At the r2SCAN level, Co3Cu5 in P4/mmm (remark: the magnetic order is undecided) shows a net spin moment of 0.67 μB per atom.
At the r2SCAN level, MgMnO2 in R-3m shows an incompressibility of 164 GPa.